Computed values

compound  symmetry  case  method  nearest-neighbour distance of Ga in the bulk, charge state 0 [Å]  Löwdin atomic charge on Ga in the bulk (q = 0) [e]  bulk defect relaxation volume (q = 0) [Å³]
cubic InP  No. 216  substitutional Ga on the In site at the In-core 30° Shockley partial, Burgers vector 1/6⟨112⟩, line along ⟨110⟩, glide plane (111), core structure: glide set, with its core atoms paired along the line, one defect per 16.7 Å of line  r2SCAN  2.40  0.15  -12.1